Task: estimate the PET-OMAD-S (machine-learned potential) result for Nowotny–Juza LiMgAs.
Answer: isotropic aggregate V_P 5.648 km s⁻¹, v_t (polycrystal) 3.348 km s⁻¹ and Θ_D (elastic) 410.8 K